the reaction NH3* → NH2* + H* on Ru(0001) precovered with 1.3 dmpd per nm², 1.59 nm² cell, dmpd: 2,4-dimethylpentadienyl; RPBE//rev-vdW-DF2 (remark: not checked against measurements); reaction energy with each species adsorbed separately -0.18 eV